First-principles data

We ran transition-state theory on r2SCAN+rVV10 on the reaction Mo(MeCp)(CO)2(NO) → Mo(MeCp)(CO)(NO)* + CO (Mo(MeCp)(CO)2(NO) = dicarbonyl(methylcyclopentadienyl)(nitrosyl)molybdenum) at a full inhibitor layer of acetic acid (bound by AcOH + NH2* → C2H3O2* + NH3; 4.3 per nm²), less one molecule per cell, on a-Si$_{3}$N$_{4}$ with 4.3 NH$_{2}$/nm² and 4.3 NH/nm² (1.16 nm² slab cell, gas phase at 10 Pa) (remark: not checked against measurements; its edge-sharing tetrahedra may be unusually reactive; one patch of a glass that a learned potential made; the slab has a lower form; with estimated vibrations) and found that its log10 of the pre-exponential factor for the reaction from the adsorbed state in s⁻¹ at 250 °C is 12.1 and its base-10 logarithm of the unimolecular rate constant from the adsorbed state in s⁻¹ at 250 °C is -5.4.

We ran transition-state theory on r2SCAN+rVV10 on the reaction O-[C3H9Si]* + Ru(dmpd)2 → O-Ru(dmpd)* + [C3H9Si]dmpd (Ru(dmpd)2 = bis(2,4-dimethylpentadienyl)ruthenium) at a full inhibitor layer of (dimethylamino)trimethylsilane (bound by SiMe3(NMe2) + H* → SiC3H9* + C2H7N; 2.8 per nm²), less one molecule per cell, on amorphous SiO2 with 4.1 OH per nm² (1.45 nm² cell, gas at 10 Pa) (remark: not checked against measurements; from a constrained structure, not a true saddle; one patch of a glass that a learned potential made; the slab has a lower form; with estimated vibrations) and found that its log10 of the pre-exponential factor for the reaction from the adsorbed state in s⁻¹ at 250 °C is 13.9 and its base-10 logarithm of the unimolecular rate constant from the adsorbed state in s⁻¹ at 250 °C is -13.6.

When the reaction [C5H7O2]* + MoF6 → F* + [C5H7O2]MoF5* at a full inhibitor layer of acetylacetone (enol) (bound by Hacac → C5H7O2* + ½ H2; 3.4 per nm²) on pristine (100) surface of TiN (1.78 nm² slab cell, gas phase at 10 Pa) is calculated with transition-state theory on r2SCAN+rVV10 (remark: not checked against measurements; each molecule is taken to wait as the bound ion; from a constrained structure, not a true saddle; its electronic state is in doubt; the adsorbed precursor is ionized, so this holds only at about one per cell; with estimated vibrations), the log10 of the pre-exponential factor for the reaction from the adsorbed state in s⁻¹ at 400 °C is 11.8 and the base-10 logarithm of the unimolecular rate constant from the adsorbed state in s⁻¹ at 400 °C is -9.8.

We ran transition-state theory on r2SCAN+rVV10 on the reaction Ta(NtBu)(NMe2)3 → Ta(NtBu)(NMe2)2* + NMe2* (Ta(NtBu)(NMe2)3 = (tert-butylimido)tris(dimethylamido)tantalum) at a full inhibitor layer of aniline (bound by aniline → C6H6N* + ½ H2; 1.9 per nm²) on Ru(0001) (clean surface) (1.57 nm² slab cell, gas phase at 10 Pa) (remark: not checked against measurements; from a constrained structure, not a true saddle; with estimated vibrations) and found that its log10 of the pre-exponential factor for the reaction from the adsorbed state in s⁻¹ at 250 °C is 9.3 and its base-10 logarithm of the unimolecular rate constant from the adsorbed state in s⁻¹ at 250 °C is -2.1.

We ran transition-state theory on r2SCAN+rVV10 on the reaction HfCl4 → HfCl3* + Cl* at a full inhibitor layer of pyrrole (bound by pyrrole → C4H4N* + ½ H2; 4.7 per nm²) on W(110) (clean surface) (1.48 nm² slab cell, gas phase at 10 Pa) (remark: not checked against measurements; with estimated vibrations) and found that its log10 of the pre-exponential factor for the reaction from the adsorbed state in s⁻¹ at 250 °C is 11.3 and its base-10 logarithm of the unimolecular rate constant from the adsorbed state in s⁻¹ at 250 °C is -0.9.

We ran transition-state theory on r2SCAN+rVV10 on the reaction HfCp(NMe2)3 → C11H22HfN3* + H* (by C-H scission; HfCp(NMe2)3 = (cyclopentadienyl)tris(dimethylamido)hafnium) at a full inhibitor layer of benzenethiol (bound by PhSH → C6H5S* + ½ H2; 5.4 per nm²) on Cu(111) (clean surface) (1.48 nm² slab cell, gas phase at 10 Pa) (remark: not checked against measurements; a surface atom is drawn up, over an unknown barrier; from a constrained structure, not a true saddle; its electronic state is in doubt; with estimated vibrations) and found that its log10 of the pre-exponential factor for the reaction from the adsorbed state in s⁻¹ at 250 °C is 12.7 and its base-10 logarithm of the unimolecular rate constant from the adsorbed state in s⁻¹ at 250 °C is -23.5.

We ran transition-state theory on r2SCAN+rVV10 on the reaction [C5H13O2Si]* + Ru(tmm)(CO)3 → [C5H13O2Si]Ru(tmm)(CO)2* + CO (Ru(tmm)(CO)3 = tricarbonyl(trimethylenemethane)ruthenium) at a full inhibitor layer of trimethoxy(propyl)silane (bound by Si(nPr)(OMe)3 + H* → SiC5H13O2* + CH4O; 2.0 per nm²), less one molecule per cell, on amorphous TiO2 with 4.1 OH per nm² (1.46 nm² cell, gas at 10 Pa) (remark: not checked against measurements; one patch of a glass that a learned potential made; with estimated vibrations) and found that its log10 of the pre-exponential factor for the reaction from the adsorbed state in s⁻¹ at 250 °C is 12.5 and its base-10 logarithm of the unimolecular rate constant from the adsorbed state in s⁻¹ at 250 °C is -7.9.

When the reaction O-H* + HfCpCl3 → O-HfCl3* + CpH (HfCpCl3 = trichloro(cyclopentadienyl)hafnium) at a full inhibitor layer of (dimethylamino)trimethylsilane (bound by SiMe3(NMe2) + H* → SiC3H9* + C2H7N; 2.5 per nm²) on a-HfO$_{2}$ with a surface OH coverage of 6.7 per nm² (1.19 nm² slab cell, gas phase at 10 Pa) is calculated with transition-state theory on r2SCAN+rVV10 (remark: not checked against measurements; one patch of a glass that a learned potential made; with estimated vibrations), the log10 of the pre-exponential factor for the reaction from the adsorbed state in s⁻¹ at 250 °C is 12.0 and the base-10 logarithm of the unimolecular rate constant from the adsorbed state in s⁻¹ at 250 °C is -2.9.

We ran transition-state theory on r2SCAN+rVV10 on the reaction Hf(OtBu)4 → Hf(OtBu)3* + OtBu* (Hf(OtBu)4 = tetrakis(tert-butoxo)hafnium) on a-Al$_{2}$O$_{3}$ with a surface OH coverage of 7.2 per nm² (2.22 nm² slab cell, gas phase at 10 Pa) (remark: this method missed its lab check on sticking probabilities; includes a surface proton's move; one patch of a glass that a learned potential made; the saddle may be that of another motion; the slab has a lower form; with estimated vibrations) and found that its log10 of the pre-exponential factor for the reaction from the adsorbed state in s⁻¹ at 250 °C is 14.5 and its base-10 logarithm of the unimolecular rate constant from the adsorbed state in s⁻¹ at 250 °C is 5.9.

When the reaction Mo(PhEt)2 → Mo(PhEt)* + PhEt* (Mo(PhEt)2 = bis(ethylbenzene)molybdenum) at a full inhibitor layer of pyridine (bound by pyridine → C5H4N* + ½ H2; 4.6 per nm²), less one molecule per cell, on Mo(110) (clean surface) (1.54 nm² slab cell, gas phase at 10 Pa) is calculated with transition-state theory on r2SCAN+rVV10 (remark: not checked against measurements; from a constrained structure, not a true saddle; with estimated vibrations), the log10 of the pre-exponential factor for the reaction from the adsorbed state in s⁻¹ at 250 °C is 13.7 and the base-10 logarithm of the unimolecular rate constant from the adsorbed state in s⁻¹ at 250 °C is -33.9.